Calculated properties

When the (11-20) surface of delafossite PdCoO2 (No. 166) (7.2 Å slab) is calculated with GGA-PBE, the surface energy is 1.5 J/m2.
We ran MACE-MPA-0 (machine-learned potential) on the (010) surface of ordered Mg0.5Hg0.25Zn0.25O (No. 38) (15.9 Å slab) and found that its surface energy is 0.7 J/m2.
When the (010) surface of Si8 Ta1 W3 (No. 65) (7.9 Å slab) is calculated with GGA-PBEsol, the surface energy is 2.6 J/m2.
When the (010) surface of Co2 Fe3 Ni1 (No. 65) (11.7 Å slab) is calculated with MACE-MPA-0 (machine-learned potential), the surface energy is 2.4 J/m2.
When the (100) surface of WPt3 (I4/mmm) (9.8 Å film) is calculated with GGA-PBE, the surface energy is 2.3 J/m2.
When the (001) surface of Au2AgSn (Cmcm) (4.9 Å film) is calculated with r2SCAN+D3(BJ) (remark: doubtful: it includes the strain energy of another functional's geometry), the surface energy is 0.9 J/m2.
We ran DFT-LDA on the (010) surface of ordered Sn0.5Ge0.5S (No. 8) (7.7 Å slab) and found that its surface energy is 0.3 J/m2.
We ran DFT-LDA on the (001) surface of rock-salt YSb (Fm-3m) (18.6 Å film) (remark: doubtful: it includes the strain energy of another functional's geometry) and found that its surface energy is 0.7 J/m2.